Computed values

compound	symmetry	method	DOS at E$_F$ [per eV per atom]
Pd$_{12}$Ag$_6$Se	R$\bar{3}$	r2SCAN	0.78